Computed values

Task: estimate the optB86b-vdW result for trigonal Hf$_{3}$NbC$_{2}$Si$_{2}$ [P3m1, no. 156].
Answer: computed band gap 0.00 eV

Q: What does TASK give for O3-NaScO2 [R-3m] (+6.75% shear strain between [0001] and [1-100])?
A: The onset of strong absorption (10 per μm) is 5.980 eV, the reflectance at 589 nm is 8.344 %, the refractive index at 589 nm is 1.812, the extinction coefficient at 589 nm is 0.000, the refractive index at 193 nm is 2.418 and the extinction coefficient at 193 nm is 1.104.

Q: What does HSE03 give for tetragonal Ag$_{5}$Al$_{2}$ [I4/mmm, no. 139] (at 5 GPa)?
A: The volume is 16.1 Å³/atom.

Task: estimate the PBEsol result for FeCo2PdN [P4/mmm].
Answer: volume 10.6 Å³/atom